Relaxed structures from a DFT study of a Si vacancy near the interface of SiO2 on relaxed Si0.75Ge0.25(001)

They can include metastable forms and reference structures, such as a clean host or a free molecule. Learned potentials proposed many of the starting structures, and made any amorphous part.

A periodic cell (Ge24H4O72Si111, charge -1, net moment 1 μB), relaxed in HSE06:
211
Lattice="10.9898 0 0 0 10.9898 0 0.0872 0.6446 30.3031" pbc="T T T"
H 2.759 8.304 0.024
O 10.639 5.243 0.119
O 10.954 0.331 0.319
O 5.323 9.093 0.422
O 3.551 10.923 0.382
Ge 6.648 1.17 0.533
Ge 1.753 7.282 0.542
Si 4.727 4.682 0.711
Si 6.603 6.236 0.738
Si 0.991 1.506 0.818
Si 9.907 10.158 0.804
Si 9.531 4.346 0.892
Si 5.81 8.206 1.72
Si 2.776 0.379 1.791
Si 5.634 2.874 1.926
Si 2.913 5.669 1.891
Si 0.154 8.465 1.933
Si 8.243 0.18 2.053
Si 10.868 2.947 2.173
Si 8.245 5.638 2.266
Si 4.261 7.07 3.225
Si 1.59 9.801 3.228
Si 4.19 1.58 3.258
Si 1.491 4.3 3.265
Si 9.733 7.119 3.325
Si 6.987 9.633 3.27
Si 9.573 1.529 3.472
Si 6.971 4.119 3.454
Si 2.921 8.431 4.621
Ge 5.549 11.072 4.594
Ge 0.114 0.115 4.655
Si 2.849 2.935 4.655
Ge 5.558 5.61 4.675
Ge 0.104 5.667 4.667
Si 8.386 8.422 4.723
Si 8.322 2.883 4.872
Ge 1.532 7.071 6.042
Ge 1.49 1.546 6.067
Ge 6.921 1.457 6.116
Si 4.186 4.255 6.092
Si 9.73 4.286 6.114
Ge 7.008 7 6.077
Si 4.22 9.74 6.07
Si 9.736 9.759 6.106
Si 2.862 5.651 7.439
Si 5.603 8.391 7.436
Si 2.862 11.104 7.433
Si 0.099 2.918 7.453
Si 5.551 2.877 7.465
Si 8.384 5.637 7.489
Si 0.133 8.41 7.452
Si 8.365 11.117 7.465
Si 4.19 1.485 8.804
Si 9.718 1.534 8.797
Si 6.988 4.23 8.789
Si 1.492 4.276 8.774
Si 4.223 7.026 8.796
Si 9.771 7.04 8.806
Si 6.999 9.737 8.787
Si 1.507 9.751 8.832
Si 2.828 2.885 10.102
Si 8.434 8.451 10.121
Si 8.371 2.893 10.159
Ge 0.144 5.635 10.203
Ge 5.59 5.611 10.165
Si 2.881 8.378 10.198
Ge 0.108 11.147 10.202
Ge 5.57 11.062 10.185
Ge 6.999 1.495 11.543
Si 4.178 4.169 11.489
Si 9.736 4.239 11.542
Ge 7.075 7.067 11.461
Ge 1.501 1.594 11.613
Si 4.209 9.684 11.637
Si 9.738 9.762 11.602
Ge 1.571 6.995 11.678
Si 8.395 5.642 12.837
Si 5.564 2.869 12.858
Si 5.694 8.33 12.932
Si 2.883 11.161 12.947
Si 0.074 2.974 13.012
Si 2.937 5.463 13.002
Si 0.104 8.395 12.981
Si 8.355 11.137 12.964
Si 6.734 4.52 14.048
Ge 4.903 6.355 14.114
Si 1.389 9.908 14.245
Si 4.289 1.515 14.317
Si 9.505 1.742 14.293
Si 9.691 6.979 14.282
Si 6.977 9.749 14.295
Si 1.484 4.255 14.462
Si 8.078 3.207 15.581
Si 8.28 8.319 15.622
Ge 10.863 11.256 15.603
Si 2.831 2.733 15.737
Ge 0.195 5.875 15.825
Ge 5.504 10.955 15.754
Ge 2.838 9.479 16.165
Si 4.746 6.4 16.436
Si 1.894 0.675 16.799
Si 9.993 9.391 16.84
Si 6.993 1.576 16.919
H 3.619 7.19 16.995
Si 0.954 7.992 17.043
Si 4.086 4.249 17.143
Ge 9.674 4.304 17.084
Si 6.758 7.372 17.209
H 10.573 3.149 17.557
O 8.242 1.097 17.93
O 7.414 6.215 18.141
Si 5.414 2.66 18.225
O 6.414 8.632 18.208
O 3.056 4.798 18.329
O 9.532 9.85 18.369
O 1.853 0.595 18.469
O 4.199 1.662 18.691
O 1.033 7.638 18.679
Si 8.649 5.507 18.9
Si 8.729 11.06 19.073
Si 2.788 1.484 19.436
O 0.711 5.109 19.434
O 9.664 6.658 19.462
O 6.127 3.106 19.616
Si 2.142 4.399 19.576
O 1.925 2.826 19.654
Si 0.272 6.647 19.69
Si 6.432 9.209 19.701
O 7.391 10.499 19.807
O 9.698 0.754 20.205
O 8.011 4.788 20.222
O 4.919 9.591 20.177
Si 6.59 4.183 20.696
O 5.434 5.307 20.835
O 6.972 8.09 20.765
O 3.133 0.938 20.911
O 3.76 7.332 20.857
O 2.839 4.871 20.954
O 0.677 6.99 21.216
Si 4.031 5.838 21.409
Si 4.138 8.816 21.372
Si 10.236 11.316 21.673
O 2.817 9.578 21.885
O 9.861 9.758 21.861
O 0.836 11.425 21.951
O 6.776 3.411 22.099
Si 2.417 11.137 22.106
Si 6.697 8.04 22.358
O 5.212 8.654 22.601
O 9.477 1.169 22.821
Si 0.393 6.69 22.764
O 6.836 6.528 22.889
O 4.012 5.866 23.023
O 10.877 5.194 23.12
O 10.102 7.55 23.195
O 7.772 8.908 23.175
Si 9.378 8.966 23.169
O 2.979 0.579 23.564
Si 6.358 3.061 23.608
O 5.019 2.18 23.698
O 1.716 6.991 23.653
Si 9.078 1.86 24.217
Si 3.066 6.325 24.249
O 7.506 2.156 24.264
O 9.905 3.212 24.364
O 6.189 4.462 24.413
Si 10.008 4.798 24.427
Si 7.007 5.858 24.351
O 8.562 5.503 24.541
O 9.81 9.641 24.533
Si 3.949 1.367 24.589
O 2.764 5.024 25.141
O 3.847 7.391 25.18
O 3.067 2.446 25.397
O 6.444 6.918 25.448
O 9.4 0.978 25.526
O 4.663 11.413 25.711
O 10.806 5.201 25.766
Si 10.052 10.533 25.808
O 0.662 10.64 25.996
Si 3.175 3.855 26.157
Si 5.112 7.505 26.186
O 5.23 9.046 26.665
O 4.619 4.074 26.846
Si 4.504 10.453 27.019
O 9.405 9.852 27.128
O 2.92 10.244 27.269
O 2.184 3.852 27.405
Si 10.582 5.112 27.351
Si 1.442 10.836 27.394
O 4.895 6.598 27.508
O 9.093 5.625 27.725
O 1.364 1.402 27.752
O 10.734 3.588 27.921
Si 5.158 5.073 27.993
O 0.685 6.114 28.022
O 6.722 4.692 28.128
Si 1.192 2.917 28.234
O 5.078 11.06 28.427
O 0.645 9.992 28.517
Si 10.077 9.518 28.557
Si 7.967 5.405 28.854
O 10.12 7.965 28.935
O 4.461 4.913 29.444
Si 0.332 6.95 29.367
O 7.407 6.785 29.528
H 7.451 2.346 29.603
O 9.276 10.29 29.72
O 1.56 2.978 29.795
O 8.583 4.452 30.026
Si 5.102 11.189 30.07

A periodic cell (Ge24H4O72Si111, charge -2), relaxed in HSE06:
211
Lattice="10.9898 0 0 0 10.9898 0 0.0872 0.6446 30.3031" pbc="T T T"
H 2.755 8.305 0.02
O 10.638 5.241 0.114
O 10.954 0.338 0.312
O 5.323 9.095 0.417
O 3.548 10.924 0.379
Ge 6.643 1.174 0.533
Ge 1.751 7.285 0.548
Si 4.726 4.688 0.711
Si 6.602 6.243 0.74
Si 0.99 1.51 0.82
Si 9.906 10.166 0.802
Si 9.529 4.349 0.895
Si 5.808 8.212 1.722
Si 2.774 0.382 1.793
Si 5.631 2.88 1.927
Si 2.913 5.673 1.894
Si 0.15 8.473 1.934
Si 8.242 0.185 2.052
Si 10.866 2.95 2.175
Si 8.244 5.644 2.266
Si 4.26 7.077 3.227
Si 1.587 9.807 3.23
Si 4.188 1.586 3.259
Si 1.489 4.306 3.269
Si 9.73 7.126 3.328
Si 6.986 9.64 3.271
Si 9.57 1.534 3.475
Si 6.969 4.126 3.456
Si 2.917 8.437 4.623
Ge 5.549 11.082 4.596
Ge 0.111 0.121 4.661
Si 2.847 2.94 4.659
Ge 5.556 5.617 4.679
Ge 0.102 5.674 4.67
Si 8.382 8.429 4.726
Si 8.319 2.89 4.874
Ge 1.529 7.077 6.048
Ge 6.919 1.467 6.123
Ge 1.488 1.552 6.074
Si 4.183 4.262 6.098
Si 9.727 4.294 6.116
Ge 7.005 7.009 6.083
Si 4.218 9.75 6.067
Si 9.732 9.764 6.113
Si 2.858 5.657 7.447
Si 5.596 8.403 7.437
Si 2.864 11.11 7.438
Si 0.096 2.926 7.458
Si 5.547 2.885 7.475
Si 8.382 5.644 7.493
Si 0.131 8.418 7.459
Si 8.363 11.125 7.473
Si 4.188 1.492 8.815
Si 9.72 1.543 8.806
Si 6.986 4.242 8.798
Si 1.49 4.279 8.783
Si 4.218 7.04 8.799
Si 9.766 7.046 8.812
Si 6.988 9.748 8.791
Si 1.509 9.759 8.836
Si 2.824 2.888 10.116
Si 8.426 8.463 10.119
Si 8.367 2.899 10.166
Ge 0.14 5.64 10.21
Ge 5.588 5.631 10.171
Si 2.878 8.387 10.207
Ge 5.565 11.071 10.204
Ge 0.118 11.158 10.21
Si 4.177 4.183 11.49
Ge 7.069 7.09 11.472
Ge 6.999 1.508 11.558
Ge 1.516 1.588 11.644
Si 9.735 4.241 11.551
Si 9.732 9.775 11.593
Ge 1.562 7.004 11.685
Si 4.202 9.69 11.658
Si 8.389 5.654 12.832
Si 5.549 2.878 12.864
Si 0.075 2.974 13.022
Si 2.934 5.471 13.006
Si 0.086 8.41 12.974
Si 5.699 8.36 12.957
Si 8.358 11.14 12.97
Si 2.888 11.15 12.999
Si 6.73 4.533 14.04
Ge 4.897 6.372 14.116
Si 4.337 1.501 14.348
Si 9.512 1.74 14.308
Si 9.678 6.991 14.281
Si 6.958 9.812 14.323
Si 1.379 9.872 14.276
Si 1.486 4.255 14.469
Si 8.095 3.241 15.57
Si 8.254 8.339 15.607
Ge 10.866 11.239 15.622
Si 2.829 2.701 15.724
Ge 0.191 5.892 15.82
Ge 5.511 10.964 15.869
Ge 2.898 9.319 16.133
Si 4.728 6.38 16.439
Si 1.955 0.573 16.77
Si 9.971 9.368 16.849
Si 7.041 1.609 16.88
H 3.571 7.095 17.03
Si 0.932 7.984 17.017
Si 4.087 4.217 17.116
Ge 9.677 4.323 17.054
Si 6.742 7.375 17.197
H 10.569 3.167 17.539
O 8.268 1.134 17.939
O 7.414 6.228 18.137
Si 5.44 2.654 18.193
O 6.406 8.626 18.214
O 3.074 4.777 18.322
O 9.506 9.843 18.378
O 1.907 0.54 18.452
O 4.242 1.642 18.692
O 1.035 7.615 18.667
Si 8.651 5.506 18.878
Si 8.723 11.073 19.061
Si 2.822 1.456 19.406
O 0.723 5.082 19.437
O 9.67 6.639 19.47
O 1.945 2.793 19.63
O 6.113 3.12 19.606
Si 2.155 4.369 19.557
Si 0.281 6.624 19.671
Si 6.432 9.222 19.694
O 7.378 10.52 19.802
O 9.698 0.752 20.208
O 8.014 4.788 20.208
O 4.918 9.589 20.185
Si 6.592 4.189 20.675
O 5.446 5.322 20.842
O 6.983 8.111 20.767
O 3.147 0.926 20.9
O 2.852 4.844 20.942
O 3.75 7.327 20.861
O 0.685 6.964 21.207
Si 4.028 5.828 21.396
Si 4.137 8.809 21.37
Si 10.243 11.313 21.664
O 2.819 9.572 21.894
O 9.871 9.755 21.867
O 0.842 11.425 21.949
O 6.778 3.417 22.085
Si 2.423 11.136 22.092
Si 6.701 8.048 22.353
O 5.211 8.646 22.603
Si 0.387 6.673 22.748
O 9.488 1.166 22.82
O 6.848 6.536 22.889
O 4.003 5.856 23.016
O 10.871 5.178 23.122
O 10.091 7.532 23.177
O 7.775 8.913 23.183
Si 9.382 8.956 23.163
O 2.98 0.581 23.557
Si 6.358 3.066 23.59
O 5.017 2.186 23.692
O 1.702 6.978 23.653
Si 9.072 1.854 24.21
O 7.503 2.157 24.248
Si 3.059 6.318 24.238
Si 7.007 5.859 24.344
O 9.901 3.203 24.387
O 6.188 4.462 24.404
Si 10.004 4.791 24.43
O 8.559 5.497 24.549
O 9.83 9.611 24.536
Si 3.95 1.368 24.578
O 2.764 5.02 25.139
O 3.839 7.386 25.172
O 3.071 2.442 25.399
O 6.439 6.914 25.446
O 9.375 0.956 25.515
O 4.666 11.413 25.703
O 10.805 5.2 25.768
Si 10.047 10.522 25.8
O 0.655 10.656 25.994
Si 3.177 3.853 26.154
Si 5.103 7.502 26.177
O 5.221 9.044 26.657
O 4.62 4.073 26.847
Si 4.501 10.455 27.011
O 9.405 9.843 27.125
O 2.916 10.251 27.258
O 2.185 3.852 27.403
Si 10.582 5.117 27.352
Si 1.438 10.843 27.39
O 4.886 6.599 27.502
O 9.093 5.63 27.727
O 1.364 1.406 27.757
O 10.735 3.593 27.925
Si 5.157 5.077 27.991
O 0.686 6.12 28.02
O 6.721 4.701 28.125
Si 1.193 2.922 28.237
O 5.073 11.059 28.422
O 0.645 9.993 28.511
Si 10.078 9.519 28.556
Si 7.966 5.412 28.855
O 10.121 7.967 28.939
O 4.46 4.918 29.442
Si 0.334 6.953 29.37
O 7.405 6.792 29.526
H 7.442 2.348 29.598
O 9.277 10.298 29.714
O 1.564 2.984 29.797
O 8.58 4.457 30.027
Si 5.098 11.19 30.068

A periodic cell (Ge24H4O72Si111, charge -1, net moment 1 μB), relaxed in HSE06:
211
Lattice="10.9898 0 0 0 10.9898 0 0.0872 0.6446 30.3031" pbc="T T T"
H 2.742 8.322 0.079
O 10.616 5.252 0.153
O 10.957 0.341 0.362
O 3.529 10.926 0.424
O 5.307 9.098 0.461
Ge 6.626 1.171 0.564
Ge 1.747 7.302 0.62
Si 4.712 4.707 0.745
Si 6.582 6.265 0.805
Si 0.988 1.523 0.854
Si 9.498 4.363 0.925
Si 9.899 10.18 0.855
Si 2.764 0.386 1.842
Si 5.779 8.229 1.784
Si 5.614 2.883 1.955
Si 2.905 5.676 1.953
Si 0.135 8.483 1.995
Si 8.226 0.192 2.1
Si 10.844 2.957 2.205
Si 8.228 5.647 2.321
Si 4.182 1.587 3.303
Si 1.473 4.302 3.312
Si 4.241 7.082 3.294
Si 6.977 9.644 3.326
Si 1.578 9.811 3.288
Si 9.721 7.125 3.381
Si 9.561 1.537 3.522
Si 6.953 4.117 3.501
Ge 5.536 11.077 4.647
Ge 0.095 0.113 4.713
Si 2.834 2.933 4.695
Ge 5.543 5.606 4.73
Ge 0.085 5.663 4.721
Si 2.889 8.429 4.69
Si 8.375 8.423 4.775
Si 8.305 2.882 4.923
Ge 1.493 1.535 6.121
Si 4.162 4.248 6.147
Ge 7.009 6.994 6.133
Ge 1.497 7.062 6.125
Si 4.215 9.728 6.12
Ge 6.912 1.456 6.184
Si 9.714 4.279 6.17
Si 9.726 9.745 6.173
Si 0.09 2.904 7.491
Si 5.532 2.883 7.522
Si 2.838 5.627 7.507
Si 0.09 8.391 7.55
Si 5.586 8.374 7.482
Si 2.865 11.077 7.487
Si 8.351 11.091 7.527
Si 8.383 5.628 7.554
Si 9.719 1.518 8.829
Si 1.474 4.238 8.84
Si 6.972 4.243 8.845
Si 4.214 7.006 8.845
Si 6.987 9.695 8.846
Si 4.19 1.47 8.853
Si 9.727 7.016 8.938
Si 1.535 9.701 8.889
Si 2.823 2.85 10.15
Si 8.369 2.893 10.16
Ge 5.554 5.605 10.243
Ge 5.576 11.037 10.225
Ge 0.119 11.105 10.205
Ge 0.139 5.592 10.296
Si 2.907 8.33 10.278
Si 8.32 8.386 10.261
Ge 7.05 1.478 11.543
Si 4.18 4.118 11.543
Ge 1.491 1.549 11.644
Si 9.657 4.225 11.607
Si 9.758 9.703 11.582
Ge 6.898 7.063 11.703
Si 4.224 9.678 11.697
Ge 1.648 6.9 11.779
Si 5.597 2.816 12.847
Si 8.295 5.6 12.94
Si 0.088 8.298 12.933
Si 8.493 11.167 12.909
Si 0.037 2.919 12.989
Si 2.869 11.091 12.967
Si 2.978 5.277 13.165
Si 5.609 8.483 13.219
Si 6.736 4.358 14.185
Si 1.386 9.751 14.215
Si 7.168 9.861 14.247
Si 4.303 1.47 14.268
Si 9.644 1.638 14.33
Si 9.706 6.921 14.275
Si 1.428 4.07 14.464
Ge 4.651 5.446 14.972
Si 8.23 3.129 15.529
Ge 4.791 7.804 15.514
Si 8.423 8.395 15.559
Ge 10.986 11.12 15.645
Si 2.744 2.448 15.708
Ge 5.867 11.25 15.659
Ge 0.193 5.768 15.787
Si 2.659 9.034 16.055
H 5.003 10.397 16.601
Si 3.968 4.074 16.837
Si 2.063 11.341 16.795
Si 10.063 9.346 16.89
Si 7.18 1.733 17.013
Ge 9.626 4.326 17.039
Si 6.764 7.708 17.029
Si 0.897 7.805 17.052
H 10.448 3.214 17.701
O 3.05 4.932 17.949
O 7.226 6.375 17.897
O 8.361 1.145 18.015
Si 5.403 2.711 18.132
O 6.521 8.844 18.183
O 9.572 9.836 18.403
O 2.07 11.377 18.464
O 4.389 1.495 18.573
Si 8.457 5.616 18.674
O 1.037 7.527 18.69
Si 8.827 11.071 19.13
Si 2.224 4.432 19.25
O 0.715 5.002 19.246
Si 2.961 1.437 19.318
O 2.158 2.835 19.254
O 9.608 6.614 19.289
O 5.756 3.378 19.565
Si 0.204 6.499 19.613
Si 6.499 9.303 19.714
O 7.484 10.566 19.898
O 7.84 4.875 19.99
O 9.816 0.763 20.23
O 4.974 9.664 20.16
Si 6.447 4.356 20.613
O 2.92 4.924 20.619
O 7.002 8.127 20.726
O 3.636 7.459 20.797
O 3.205 1.1 20.877
O 5.438 5.585 20.866
O 0.562 6.738 21.168
Si 3.938 5.955 21.297
Si 4.145 8.895 21.328
Si 10.332 11.404 21.723
O 2.861 9.716 21.829
O 0.925 0.596 21.941
O 6.682 3.528 21.977
O 10.005 9.853 21.998
Si 2.497 11.276 22.074
Si 6.721 8.09 22.323
O 5.209 8.645 22.548
Si 0.258 6.595 22.736
O 9.563 1.314 22.814
O 3.8 5.869 22.901
O 6.926 6.609 22.905
O 9.956 7.496 23.033
O 7.769 9.044 23.087
O 10.756 5.121 23.19
Si 9.376 8.971 23.179
Si 6.318 3.167 23.505
O 3.032 0.647 23.553
O 1.563 6.974 23.633
O 5.015 2.249 23.664
O 7.509 2.295 24.116
Si 9.045 1.889 24.225
Si 2.95 6.337 24.195
O 6.107 4.551 24.323
Si 6.981 5.912 24.361
Si 3.978 1.439 24.596
O 9.897 3.179 24.63
Si 9.954 4.776 24.553
O 8.499 5.469 24.642
O 9.796 9.418 24.642
O 2.715 5.05 25.126
O 3.78 7.406 25.086
O 9.165 0.825 25.423
O 3.072 2.496 25.401
O 6.375 6.971 25.43
O 4.696 11.495 25.722
O 10.784 5.284 25.831
Si 9.942 10.47 25.819
O 0.537 10.735 25.983
Si 5.016 7.542 26.137
Si 3.147 3.905 26.166
O 5.122 9.085 26.605
O 4.591 4.136 26.853
Si 4.45 10.508 27.004
O 9.338 9.847 27.182
O 2.85 10.353 27.17
O 2.156 3.891 27.414
Si 10.568 5.192 27.42
Si 1.364 10.91 27.359
O 4.798 6.652 27.47
O 1.284 1.466 27.742
O 9.079 5.71 27.781
O 10.712 3.667 27.986
Si 5.12 5.149 27.997
O 6.694 4.803 28.115
O 0.687 6.181 28.077
Si 1.164 2.97 28.265
O 5.007 11.041 28.448
O 0.617 10.031 28.489
Si 10.055 9.548 28.599
Si 7.935 5.478 28.891
O 10.116 8.007 29.015
Si 0.326 6.989 29.441
O 4.449 4.988 29.459
H 7.44 2.351 29.64
O 7.373 6.845 29.584
O 1.56 2.987 29.82
O 9.27 10.334 29.76
O 8.535 4.499 30.051
Si 5.071 11.185 30.097
